bare (10-10)-oriented GaN surface, ordered monolayer of the thiol C12H26S (R-SH → RS* + H*, R = dodecyl, H* on a surface anion), 2-molecule cell, 4.06 molecules/nm² / r2SCAN+rVV10 on rev-vdW-DF2 geometries (remark: not checked against measurements) / reaction energy per molecule (from the uncoated surface and the gas, negative if favourable): -3.88 eV
an isolated pair of neutral He and Cr atoms, lowest electronic state found, relative to the separate atoms / scalar-relativistic PBE0 (remark: not checked against measurements) / interaction energy (0.25 Å apart): 741.6 eV / interaction energy (0.3 Å apart): 492.8 eV / interaction energy (0.35 Å apart): 337.0 eV / interaction energy (0.4 Å apart): 236.9 eV / interaction energy (0.45 Å apart): 171.2 eV / interaction energy (0.5 Å apart): 127.0 eV